First-principles data

AuInSb [P3m1] by DFT-PBEsol -> enthalpy of formation -0.07 eV atom⁻¹